r2SCAN run on F2H3K5 in C2/m, monoclinic finished: volume = 21 Å³ per atom
PET-OMAD-S (machine-learned potential) run on CuGa3Sc2 in P3m1, trigonal finished: energy of formation = -0.6 eV per atom
LDA run on OZn in R3m, rhombohedral, Vac_O^0 defect (site 1 of 3), periodic cell with 24 atoms finished: calculated widest gap near the Fermi level = 1.375 eV, calculated gap between filled and empty levels = 1.375 eV [experimental value: undoped OZn (adamantine, P63mc): band gap 3.3 eV (300 K)]
HSE12s+SOC run on B4HfTa (11-20) surface in P6/mmm, hexagonal, 7.8 Å thick (remark: doubtful: it includes the strain energy of another functional's geometry) finished: surface energy = 3.0 J/m²
r2SCAN run on CaO6Pb2Pt in Cmmm, orthorhombic, Ca_Pb^0 defect, periodic cell with 30 atoms finished: density of states within about 0.4 eV of the Fermi level = 0.492 states/eV per atom
r2SCAN run on Al7CaNi5 in C2, monoclinic, Ga_Al defect (next to 6 Al and 4 Ni), 1 of 14 replaced finished: density of states within about 0.4 eV of the Fermi level = 0.450 states/eV per atom
r2SCAN run on IrNaS2 (10-10) surface in P-3m1, trigonal, 9.4 Å thick finished: ionization potential = 4.6 eV
HISS run on Mo2CSi in P-6m2, (11-20) surface, 8.9 Å film finished: work function = 4.3 eV
PBEsol run on PSbSnSr2 in P-1, triclinic, Cd_Sb defect, 1 of 6 replaced (remark: doubtful: the result may have an error that comes from the set-up or the analysis) finished: largest spin moment on one atom = 0.029 μB
HSE06 run on MgY3Ir2 in P4/mmm (remark: doubtful: it includes the strain energy of another functional's geometry) finished: energy of formation = -0.7 eV per atom
PBEsol run on Ru6TaTi5 in Immm, orthorhombic finished: lowest optical phonon at the zone centre (negative if imaginary) = 131.8 cm⁻¹
rMS-RPBEl run on Al9Co4Ni2 in R3, rhombohedral (remark: doubtful: it includes the strain energy of another functional's geometry) finished: energy of mixing from Co2Al3 and Ni2Al3 in the P-3m1 structure = -1.820 meV/atom
r2SCAN run on BiSSeTl in R3m, rhombohedral, Cd_Tl defect, 1 of 7 replaced finished: substitution energy = 0.9 eV
TM run on CrGaV6 in Pm-3, cubic, In_Ga defect, 1 of 4 replaced finished: density of states within about 0.4 eV of the Fermi level = 1.100 states/eV per atom
r2SCAN run on CoIrLaSi2 in I-4m2, tetragonal finished: density of states within about 0.4 eV of the Fermi level = 0.488 states/eV per atom
r2SCAN+rVV10 run on SiO2 in C2/c, Nb substituting for Si (site 1 of 2), 1 in 18 finished: net spin moment of the cell = 1 μB, largest spin moment on one atom = 0.465 μB
HSE06 run on AsO2, P substituting for O (site 1 of 3) in a sheet, 1 in 16 (remark: doubtful) finished: calculated widest gap near the Fermi level = 2.314 eV
r2SCAN run on Ag2GeHgTe4 (100) surface in I-42m, tetragonal, 9.5 Å thick finished: calculated smallest direct gap = 0.510 eV
GAM run on CaMg6Zn6 (10-11) surface in P6/mmm, hexagonal, 8.4 Å thick (remark: doubtful: it includes the strain energy of another functional's geometry) finished: surface energy = 1.1 J/m²
PET-OMat-S (machine-learned potential) run on Fe2H2TiZr in C2/m, monoclinic finished: energy of formation = -0.3 eV per atom
r2SCAN run on MgRu4Ti5Zr2 in Imma, orthorhombic, dopants far apart finished: density of states within about 0.4 eV of the Fermi level = 0.694 states/eV per atom, interaction energy of the pair (negative for attraction) = 0.079 eV
HSE06 run on InPSZn in R3m, rhombohedral finished: calculated widest gap near the Fermi level = 1.697 eV, calculated gap between filled and empty levels = 1.697 eV
PBEsol run on FeMnSnTa (110) surface in F-43m, cubic, 8.6 Å thick (remark: doubtful) finished: surface energy = 2.2 J/m²
SG4 run on D019 WIr3 in P63/mmc finished: density of states within about 0.4 eV of the Fermi level = 0.557 states/eV per atom
optB88-vdW run on AgInSe3Zn (010) surface in Cm, monoclinic, 8.3 Å thick finished: calculated band gap = 1.2 eV
PBEsol run on Al8Mo2Nb in C2/m, monoclinic (remark: without LO-TO splitting) finished: top optical phonon = 383 cm⁻¹
LDA run on HfS2TaTe2 in P3m1, trigonal, Br_Te defect (next to 3 Ta), 25% Br-doped finished: density of states within about 0.4 eV of the Fermi level = 0.478 states/eV per atom
BEEF-vdW run on CHf2N5Zr4 in Pmmm, orthorhombic, O_N defect (site 1 of 3), 1 of 20 replaced (remark: doubtful: it includes the strain energy of another functional's geometry) finished: substitution energy = -1.6 eV
PET-OMat-S (machine-learned potential) run on AuO in I41/a, (110) surface, 7.2 Å film finished: surface energy = 0.6 J/m²
r2SCAN+D3(BJ) run on S6Sn2Te in P-31m, trigonal, 2D form, 4-layer slab (remark: doubtful: the cell may not be fully relaxed) finished: calculated smallest direct gap = 1.472 eV
MS0 run on ZrCu3 in P63/mmc, (0001) surface, 10.4 Å film finished: work function = 4.2 eV
HSE06 run on Ge3SSn3Te5 in P1, triclinic finished: calculated widest gap near the Fermi level = 0.366 eV, calculated gap between filled and empty levels = 0.366 eV